W3MoO12 (P4), -3% biaxial strain in the (100) plane, other dimensions held
functional: PET-OMat-S (machine-learned potential)
lowest optical phonon at the zone centre (negative if imaginary): -147.4 cm⁻¹

CdSnSeTe (P3m1), on the lattice of CdZnSeTe
functional: r2SCAN
lowest optical phonon at the zone centre (negative if imaginary): -42.65 cm⁻¹

Be$_{3}$Al (P-6m2)
functional: MACE-MPA-0 (machine-learned potential)
remark: doubtful: it relaxed to a cell whose proportions differ from the given one's by over 8%
lowest optical phonon at the zone centre (negative if imaginary): 194.2 cm⁻¹

wurtzite aluminum nitride (P6$_{3}$mc), -1.6% biaxial strain in the (0001) plane
functional: LDA
lowest optical phonon at the zone centre (negative if imaginary): 231.1 cm⁻¹

wurtzite magnesium oxide, +1.12% shear strain between [1-100] and [11-20]
functional: rigid-ion Morse (force field)
lowest optical phonon at the zone centre (negative if imaginary): 158.3 cm⁻¹

Cr$_{3}$TiSi$_{4}$ (R3)
functional: MACE-MPA-0 (machine-learned potential)
lowest optical phonon at the zone centre (negative if imaginary): 148.9 cm⁻¹

MgMnSe2 (I41/amd)
functional: SevenNet-0 (machine-learned potential)
lowest optical phonon at the zone centre (negative if imaginary): 55.13 cm⁻¹

BaMgOSe (Pm)
functional: SevenNet-l3i5 (machine-learned potential)
lowest optical phonon at the zone centre (negative if imaginary): 26.94 cm⁻¹